## NaPS (space group P2$_1$/m, monoclinic)
hybrid DFT (HSE06) results
mean electron effective mass: 0.35 m_e

## InAl$_2$P$_2$Sb (space group I$\bar{4}$m2, tetragonal), at a pressure of 4 GPa
hybrid DFT (HSE06) results
theoretical band gap: 1.58 eV

## Sc3Y2Al2N7 (space group R-3m)
hybrid DFT (HSE06) results
lowest optical phonon at the zone centre (negative if imaginary): 76.65 cm⁻¹

## NaRhTe$_2$ (space group R$\bar{3}$m, rhombohedral)
DFT (r2SCAN) results
formation energy: -0.67 eV/atom

## CsCl-type RuSi (space group Pm-3m), -3.6% uniaxial strain along [111]
DFT-LDA results
density of states within about 0.2 eV of the Fermi level: 0.096 states/eV per atom

## In$_2$Cu (space group C2/c, monoclinic)
hybrid DFT (HSE06) results
density of states within about 0.2 eV of the Fermi level: 0.281 states/eV per atom

## PdP$_2$ (space group C2/c, monoclinic), uniaxial strain ε = -2.4% along [001]
GW (G0W0 from r2SCAN) results
theoretical band gap: 0.68 eV
observed: unstrained PdP2 (C2/c): band gap = 0.65 eV

## NbNi2Si2 (space group I4/mmm)
MACE-MPA-0 (machine-learned potential) results
volume: 12.9 Å³/atom

## YPtZnAl2 (space group I4mm)
DFT (r2SCAN) results
density of states within about 0.2 eV of the Fermi level: 0.452 states/eV per atom
Drude plasma energy (mean over directions): 5.512 eV
Drude plasma energy (in the basal plane): 5.731 eV
Drude plasma energy (along c): 5.045 eV
resistivity times mean free path, ρλ (mean over directions): 11.77 10⁻¹⁶ Ω m²
resistivity times mean free path, ρλ (in the basal plane): 10.61 10⁻¹⁶ Ω m²

## TaCu (space group Cmmm, orthorhombic), at the lattice parameters of TaAl
DFT (PBEsol) results
electron-phonon coupling constant λ: 0.896
electrons' mean free path at 300 K: 3.073 nm

## FrYSe2 (space group R-3m)
r2SCAN+D3(BJ)-ATM results
remark: without LO-TO splitting
highest zone-center phonon frequency: 205 cm-1

## AuS (space group C2/m, monoclinic), (100) in-plane biaxial strain of -0.75%
AM05 results
theoretical band gap: 0.67 eV

## YNiHgSi$_2$ (space group I$\bar{4}$m2, tetragonal)
SevenNet-l3i5 (machine-learned potential) results
lowest optical phonon at the zone centre (negative if imaginary): 39.67 cm⁻¹

## Mg$_2$Hg$_2$ZnSe$_5$ (space group R3m, rhombohedral)
BLYP+D3 results
volume: 26.4 Å³/atom

## Mn6InGaC2 (space group Fm-3m)
AM05 results
density of states within about 0.2 eV of the Fermi level: 1.147 states/eV per atom
spin polarisation near the Fermi level: -11.37 %
largest spin moment on one atom: 2.638 μB

## BaZrPt (space group P4/nmm, tetragonal)
hybrid DFT (HSE06) results
bulk modulus: 48 GPa

## TiRhAl$_4$ (space group Cmmm, orthorhombic)
DFT (r2SCAN) results
volume: 18.3 Å³/atom

## MgAl$_2$SnO$_6$ (space group R3, rhombohedral), (0001) in-plane biaxial strain of +1%
rigid-ion Morse (force field) results
energy relative to the unstrained cell: 2.720 meV/atom
mean in-plane stress, positive in tension: 4.413 GPa

## Fr$_3$CsPt$_2$H$_4$ (space group Amm2, orthorhombic), (100) in-plane biaxial strain of +3%
hybrid DFT (HSE06) results
longest distance from Fr to its first shell of neighbours: 3.784 Å

## GaAlPSb (space group P-4m2)
DFT (r2SCAN) results
hole mass (harmonic mean over directions): 0.193 m_e
shear modulus (Hill average): 42.00 GPa
Young's modulus (Hill average): 104.7 GPa
elastic constant C11: 132.7 GPa
elastic constant C12: 24.02 GPa

## NiAs-type RhBi
WC results
remark: without LO-TO splitting
highest zone-center phonon frequency: 198 cm-1

## Cs2LiInF6 (space group P-3m1)
PET-MAD-S 1.6 (machine-learned potential) results
lowest optical phonon at the zone centre (negative if imaginary): 44.05 cm⁻¹

## BaSrSn (space group F-43m)
DFT (r2SCAN) results
hole mass (harmonic mean over directions): 0.596 m_e
shear modulus (Hill average): 13.25 GPa
Young's modulus (Hill average): 33.55 GPa
elastic constant C11: 48.98 GPa
elastic constant C12: 11.43 GPa

## YPd$_2$AlGa$_2$ (space group P$\bar{3}$m1, trigonal)
DFT (PBEsol) results
lowest optical phonon at the zone centre (negative if imaginary): 79.71 cm⁻¹
resistivity from phonons at 300 K (in the basal plane): 24.72 μΩ cm
resistivity from phonons at 300 K (along c): 38.13 μΩ cm
electron-phonon coupling constant λ: 0.666
electrons' mean free path at 300 K: 4.389 nm